Calculated properties

formula; space group; functional; remark; result
SrHe2TiF6; Fm-3m; r2SCAN+D3(BJ); doubtful; hole mass (harmonic mean over directions) 6.339 m_e
CdHgZn2TeSe3; Cm; r²SCAN; -; "hole mass (harmonic mean over directions) 0.173 m_e; highest zone-centre vibration of the computed cell 194.6 cm⁻¹; energy of mixing from CdHgZn2Se4 and CdHgZn2Te4 in the P-42m structure 13.58 meV/atom"
MgBeGeSiAs4; I-4; PBEsol; -; "hole mass (harmonic mean over directions) 0.206 m_e; shear modulus (Hill average) 35.98 GPa; Young's modulus (Hill average) 91.74 GPa; elastic constant C11 100.1 GPa; elastic constant C12 50.54 GPa"
Ba2La4S5O3; Cm; r2SCAN+D4; -; hole mass (harmonic mean over directions) 1.517 m_e
HfTi2Fe3Al6; Imm2; rev-vdW-DF2; doubtful; hole mass (harmonic mean over directions) 0.814 m_e
Ba2ZrGeO6; P4/mmm; r²SCAN; doubtful; hole mass (harmonic mean over directions) 1.279 m_e
K2Li4PSb; Pmm2; PBEsol; -; "hole mass (harmonic mean over directions) 0.375 m_e; shear modulus (Hill average) 12.54 GPa; Young's modulus (Hill average) 31.19 GPa; Poisson's ratio (Hill average) 0.244; longitudinal speed of sound in a polycrystal 4.070 km/s"
SnGe2S6; C2/c; GLLB-SC; doubtful; hole mass (harmonic mean over directions) 1.324 m_e
Na2LiInBr6; R3; TASK; doubtful; hole mass (harmonic mean over directions) 3.734 m_e
PbTi2O5; C2; r²SCAN; doubtful; hole mass (harmonic mean over directions) 2.143 m_e
Li2NbBiO6; R-3; r²SCAN; -; hole mass (harmonic mean over directions) 1.956 m_e
Cd3ZnSe2Te2; R3m; r²SCAN; -; hole mass (harmonic mean over directions) 0.269 m_e
Mg5S4Te; I-4m2; PBEsol; -; hole mass (harmonic mean over directions) 0.624 m_e
Ag3Al2GaS6; P31m; MGGAC; -; hole mass (harmonic mean over directions) 0.749 m_e
GaAsO4; F-43m; r2SCAN+D3(BJ); doubtful; hole mass (harmonic mean over directions) 2.273 m_e
ScNbO4; C2/c; r²SCAN; doubtful; hole mass (harmonic mean over directions) 2.539 m_e